Within HSE06, the point defect Sr(As) in monoclinic As2Se3 (space group #14) (Wyckoff position 4e, coordinated by 3 Se at 2.42 Å on average) (remark: this charge state isn't settled) is found to have a nearest-neighbor Sr-Se distance (charge state +3) of 3.03 Å, an off-center distance of the Sr dopant, charge state +3 of 1.43 Å, a nearest-neighbor Sr-Se distance (charge state +1) of 3.05 Å, an off-center distance of the Sr dopant, charge state +1 of 1.25 Å, a nearest-neighbor Sr-Se distance (charge state -1) of 2.97 Å and an off-center distance of the Sr dopant, charge state -1 of 0.78 Å.